Calculated properties

[AM05] Fe₅CoSi₂ [P4̄m2]: density of states within about 0.2 eV of the Fermi level = 0.550 states/eV per atom, spin polarisation near the Fermi level = 0.23 %, largest spin moment on one atom = 2.578 μB
[MACE-MPA-0 (machine-learned potential)] PbCd₂SeTe₂ [I4/mmm]: elastic constant C44 = 15.66 GPa, Poisson's ratio (Hill average) = 0.307, longitudinal speed of sound in a polycrystal = 3.068 km/s, transverse speed of sound in a polycrystal = 1.618 km/s, elastic Debye temperature = 174.7 K
[DFT (PBEsol)] Bi3As5Te6 [Pm], +1% biaxial strain in the (001) plane: volume = 28.5 Å³ per atom
[r2SCAN meta-GGA] TiTaFeCo [F4̄3m], -2% biaxial strain in the (001) plane: density of states within about 0.2 eV of the Fermi level = 0.609 states/eV per atom, mean Fermi velocity = 3.383 10⁵ m/s, spin polarisation near the Fermi level = 61.53 %, largest spin moment on one atom = 1.373 μB, orbital moment of the most magnetic element = 0.062 μB, energy relative to the unstrained cell = 11.35 meV/atom